DFT results

## monoclinic ordered In0.75Al0.25P0.5As0.5 (C2, monoclinic)
r2SCAN meta-GGA results
ΔE_f: -0.46 eV atom⁻¹

## CsLuTeSe (R3m)
DFT (PBEsol) results
ΔE_f: -1.48 eV atom⁻¹

## rhombohedral AuK5Sb2 (R-3m, rhombohedral)
DFT (PBEsol) results
ΔE_f: -0.45 eV atom⁻¹

## orthorhombic Pt2SnY2 (Immm, orthorhombic)
r2SCAN meta-GGA results
ΔE_f: -1.18 eV atom⁻¹

## monoclinic ordered CaPdRuSi1.5Ge0.5 (C2, monoclinic)
r2SCAN meta-GGA results
ΔE_f: -0.78 eV atom⁻¹

## hexagonal SnZnZr (P6_3/mmc, hexagonal)
AM05 results
ΔE_f: -0.31 eV atom⁻¹

## tetragonal AgAl2LiS4 (I-42m, tetragonal)
r2SCAN meta-GGA results
ΔE_f: -1.19 eV atom⁻¹

## triclinic As3Be2PPbSn (P1, triclinic)
N12 results
ΔE_f: -0.04 eV atom⁻¹

## tetragonal AgHfPd2 (P4/mmm, tetragonal)
MACE-MPA-0 (machine-learned potential) results
ΔE_f: -0.56 eV atom⁻¹

## tetragonal Au6InPd (I4/mmm, tetragonal)
HSE06 hybrid DFT results
ΔE_f: -0.19 eV atom⁻¹

## orthorhombic GaLa2Te (Cmcm, orthorhombic)
r2SCAN meta-GGA results
ΔE_f: -1.25 eV atom⁻¹

## monoclinic K2PtSSe (C2/c, monoclinic)
r2SCAN+SOC results
ΔE_f: -1.08 eV atom⁻¹

## rhombohedral F2HfTe (R3m, rhombohedral)
PBEsol+D3(BJ)+SOC results
ΔE_f: -2.40 eV atom⁻¹

## triclinic ordered ZnS0.6Te0.2Se0.2 (P1, triclinic)
SOGGA11 results
ΔE_f: -0.55 eV atom⁻¹

## Sc6In3PN2 (C2/m)
DFT (PBEsol) results
ΔE_f: -1.16 eV atom⁻¹

## monoclinic AlAsIn3N2P (Cm, monoclinic)
r2SCAN meta-GGA results
ΔE_f: -0.23 eV atom⁻¹

## trigonal AsIn6NP4 (P3m1, trigonal)
optPBE-vdW results
ΔE_f: -0.09 eV atom⁻¹

## half-Heusler AsLiMg
DFT-LDA results
remark: doubtful: it includes the strain energy of another functional's geometry
ΔE_f: -0.78 eV atom⁻¹

## orthorhombic AuInSb2 (Pmm2, orthorhombic)
mBEEF results
remark: doubtful: the cells may differ in a second way, such as a distortion that only some of them made, so their differences needn't come from the stated change
ΔE_f: -0.04 eV atom⁻¹

## rhombohedral ordered Cd0.75Zn0.25S0.5Te0.5 (R3m, rhombohedral)
DFT-LDA results
ΔE_f: -0.52 eV atom⁻¹

## tetragonal Ag2GaO4 (I4_1/a, tetragonal)
MACE-MPA-0 (machine-learned potential) results
ΔE_f: -0.68 eV atom⁻¹

## Rb2PoCl6 (I4/m)
DFT-LDA results
ΔE_f: -1.53 eV atom⁻¹

## orthorhombic ordered BaHf0.5Ti0.5RhSb2 (C222, orthorhombic)
AM05 results
ΔE_f: -0.68 eV atom⁻¹

## monoclinic Ge2PbSi5 (Cm, monoclinic)
PET-MAD-S 1.6 (machine-learned potential) results
ΔE_f: 0.14 eV atom⁻¹

## ScIrSn (F-43m)
HSE06 hybrid DFT results
ΔE_f: -0.81 eV atom⁻¹

## YInN2 (I41/amd)
r2SCAN+rVV10 results
remark: doubtful: it includes the strain energy of another functional's geometry
ΔE_f: -1.06 eV atom⁻¹

## rhombohedral Hg4Se2SnTe3 (R3m, rhombohedral)
r2SCAN meta-GGA results
ΔE_f: -0.13 eV atom⁻¹

## monoclinic N2OZr2 (C2/m, monoclinic)
HSE06 hybrid DFT results
remark: doubtful: two programs disagree under PBEsol
ΔE_f: -2.21 eV atom⁻¹

## ZrSb2O6F2 (P-3m1)
r2SCAN+D3(BJ) results
ΔE_f: -2.08 eV atom⁻¹

## hexagonal B6MgNb2 (P6/mmm, hexagonal)
PET-OMAD-S (machine-learned potential) results
ΔE_f: -0.61 eV atom⁻¹

## YSc3S4 (Pm-3m)
PET-OMAD-S (machine-learned potential) results
ΔE_f: -2.03 eV atom⁻¹

## InScO2 (R-3m)
DFT-LDA results
ΔE_f: -1.89 eV atom⁻¹